perovskite BaZrO3 with 2 Sn for Zr in 8 formula units, one quasi-random cell, stress-free by DFT (PBEsol) (remark: not checked against measurements) → formation energy relative to 0.75 perovskite BaZrO3 + 0.25 perovskite BaSnO3 -48.8 meV per formula unit